Calculated properties

Q: What does hybrid DFT (HSE06) give for BeSn<sub>2</sub>F<sub>6</sub> in C2/c?
A: The calculated band gap is 5.2 eV.

Q: What does DFT (r2SCAN) give for MgFe<sub>4</sub>P<sub>12</sub> in Im-3?
A: The nearest neighbours (Fe–P) is 2.24 Å and the nearest neighbours (Mg–P) is 2.96 Å.

Task: estimate the r2SCAN+rVV10 result for ordered Cs<sub>0.5</sub>Rb<sub>0.5</sub>OsO<sub>4</sub> in C2/m.
Answer: energy above hull 85 meV/atom, cohesive energy 4.80 eV/atom, density 4.09 g/cm³ and formation energy with spin-orbit coupling -1.332 eV/atom

Q: What does DFT (r2SCAN) give for HfNbMoZn in P4mm?
A: The shear modulus is 48.6 GPa, the Young's modulus is 132 GPa, the Poisson ratio is 0.36, the density is 10.4 g/cm³, the hydrostatic bulk modulus is 154 GPa and the universal anisotropy index is 0.18.

Q: What does r2SCAN+rVV10 give for C<sub>7</sub>H<sub>5</sub>BrCl<sub>2</sub>O<sub>2</sub> in P-1?
A: The energy above hull is 275 meV/atom, the cohesive energy is 4.69 eV/atom and the density is 2.15 g/cm³.

Q: What does r2SCAN+rVV10 give for C<sub>11</sub>H<sub>9</sub>Cl<sub>2</sub>N<sub>3</sub>O in P-1?
A: The hole mass (at 15° from the normal to the ab plane) is 4.2 m_e, the hole mass (at 21° from the normal to the ac plane) is 9.4 m_e and the hole mass (at 4° from a) is 37 m_e.

Task: estimate the DFT (r2SCAN) result for HfTiFeCo in F-43m.
Answer: absorption of a small sphere in water (400 to 700 nm) 11 μm²/μm³ and absorption of a small sphere in water (700 to 1350 nm) 5.4 μm²/μm³

Task: estimate the DFT (r2SCAN) result for LiSrPu<sub>2</sub>N<sub>4</sub> in Cmcm.
Answer: plasma frequency 0.94 eV, rms Fermi velocity 1.58 ×10⁵ m/s, resistivity times mean free path 96.0 ×10⁻¹⁶ Ω m², lowest plasma frequency 0.13 eV, highest plasma frequency 1.20 eV and resistivity times mean free path along best axis 59.4 ×10⁻¹⁶ Ω m²